| formula | space group | case | functional | remark | substitution energy [eV] |
|---|---|---|---|---|---|
| CsMo3S3 | P63/m, #176 | Ti_Mo center, 1 in 12 | GGA-PBEsol | - | -0.54 |
| ZrSnS3Se | P3m1 | Ta substituting for Zr (site 2 of 2), 1 in 6 | rev-vdW-DF2 | - | 1.96 |
| NbRu2RhAl2 | P4mm | Ni substituting for Ru (8-fold site), 1 in 8 | r²SCAN+rVV10 | - | 0.22 |
| Al2C | P-3m1, #164 | Cd_Al center, 1 in 18 | r2SCAN meta-GGA | - | 2.19 |
| Sc3Pd7 | P-1 | Cd substituting for Pd (site 4 of 4), 1 in 21 | vdW-DF3-opt2 | doubtful: it includes the strain energy of another functional's geometry | 0.56 |
| Al2BGaP4 | Amm2, #38 | Pb_Al center, 1 in 8 | DFT-LDA | doubtful: it includes the strain energy of another functional's geometry | 2.62 |
| GeS2 | Fdd2 | Pt substituting for Ge (site 2 of 2), 1 in 12 | GAM | doubtful: it includes the strain energy of another functional's geometry | 2.38 |
| AgIn2Zr | P4/mmm, #123 | Hf_Zr center, 1 in 8 | GGA-PBEsol | doubtful | 0.52 |
| BaLa2O4 | Fd-3m, #227 | Sr_Ba center, 1 in 4 | vdW-DF-cx | doubtful: it includes the strain energy of another functional's geometry | -0.01 |
| Ba2O6SnY | Fm-3m, #225 | F_O center, 1 in 18 | GGA-PBEsol | - | -3.32 |
| Ca2Rh3P | R-3m | Ni substituting for Rh, 1 in 12 | r²SCAN+rVV10 | - | 0.58 |
| Al4CO4 | Cmc21, #36 | As_C center, 1 in 6 | HSE06 hybrid DFT | doubtful: it includes the strain energy of another functional's geometry | 3.34 |
| C3Si2Ta | Cm, #8 | Hf_Ta center (site 2 of 2), 1 in 6 | OFR2 | doubtful: it includes the strain energy of another functional's geometry | -0.85 |
| In5Sr | F-43m, #216 | Cd_In center (6-fold site), 1 in 20 | MS0 | doubtful: it includes the strain energy of another functional's geometry | 0.02 |
| As4P3SY8 | R-3m, #166 | C_P center, 1 in 6 | HSE06 hybrid DFT | - | 3.61 |
| Mg5Sc3 | Cmmm, #65 | Lu_Sc center (14-fold site), 1 in 12 | DFT-LDA | doubtful: it includes the strain energy of another functional's geometry | 0.08 |